Crystal & Space group & System & experiment & Functional & Remark & Result \\
\hline
MgCdHgS₃ & C222₁ & - & - & DFT-PBEsol & - & V/N 24 A^3/atom \\
TiNb3W3Al & R3 & +1.5% uniaxial strain along [11-20], other dimensions held & - & r²SCAN+D3(BJ) & - & density of electronic states g(E) within roughly 0.2 eV on either side of the Fermi level 0.559 states/eV per atom \\
rock-salt HfN & Fm-3m & +1.2% uniaxial strain along [111] & - & hybrid DFT (HSE06) & - & density of electronic states g(E) within roughly 0.2 eV on either side of the Fermi level 0.265 states/eV per atom; mean Fermi velocity ⟨v_F⟩ 12.28 10⁵ m/s; E_strained − E_unstrained 1.826 meV/atom; uniaxial stress σ (positive in tension) 4.093 GPa \\
Zr3Ti2Si3 & Cmcm & +1% biaxial strain in the (100) plane, other dimensions held & - & DFT-PBEsol & - & density of electronic states g(E) within roughly 0.4 eV on either side of the Fermi level 0.893 states/eV per atom; E_strained − E_unstrained 3.190 meV/atom; mean in-plane stress σ_∥ (positive = tensile) 2.966 GPa \\
dicobalt germanide & Pnma & spin-unpolarized & - & DFT (LDA) & doubtful: it includes the strain energy of another functional's geometry & energy relative to the ferromagnetically initialized state 0.64 meV per Co atom \\
Li₂HgGeS₂Se₂ & Fmm2 & (001) in-plane biaxial strain of +1% & - & CHGNet 0.3.0 (machine-learned potential) & - & V/N 24 A^3/atom \\
NdS₃ & Cmcm & pressurized to 2 GPa & - & rev-vdW-DF2 & - & V/N 20 A^3/atom \\
Na₂VS₂F & C2/m & under +2.25% shear between [010] and [100] & - & hybrid DFT (HSE06) & doubtful: the result may have an error that comes from the set-up or the analysis & largest single-site spin moment (m_max) 1.817 μ_B \\
SrTiN₂O₈ & C2/c & - & - & DFT-PBEsol & - & V/N 11 A^3/atom \\
GeSi6C & Amm2 & +1.5% uniaxial strain along [001] & - & DFT (r2SCAN) & - & V/N 18 A^3/atom \\
In₂GaAlP₄ & R3m & same cell size and shape as In₂GaAlAs₄ & unstrained Al0.25Ga0.25In0.5P (alloy, F-43m): band gap = 2.25 eV (disordered alloy, at direct-indirect crossover composition) & HSE03 & - & calculated band gap E_g 1.0 eV \\
CrSn₂O₆ & P4₂/mnm & -1.6% uniaxial strain parallel to [110] & - & v2-sregTM & - & strong optical absorption onset E_onset at 10 μm⁻¹ 1.692 eV; R at 589 nm 17.87 %; index of refraction n for 589 nm light 2.315; optical constant k at λ = 589 nm 0.534; index of refraction n for 193 nm light 1.879; optical constant k at λ = 193 nm 1.233 \\
C₅Cl₂BrI₂N & P2₁/c & - & - & rVV10 & - & lowest ω_opt(Γ) (< 0 if imaginary) 16.06 cm^-1 \\
stillwellite-type lead borophosphate & - & (101̄0)-plane biaxial strain: +2.4%, cell clamped out of plane & - & B3PW91 & - & calculated band gap E_g 6.1 eV \\
LuNiSi & I4₁md & - & - & MACE-MPA-0 (machine-learned potential) & - & C44 43.25 GPa; Poisson's ratio (Voigt–Reuss–Hill average) 0.350; longitudinal sound speed in the polycrystalline material 4.328 km s⁻¹; speed of sound (shear waves, polycrystal) 2.080 km s⁻¹; Debye temperature Θ_D from the average sound velocity 269.4 K \\
SnHf₂SSe₅ & Cm & - & - & r²SCAN+D3(BJ) & - & hole conductivity effective mass (directional harmonic mean) 0.548 m0 \\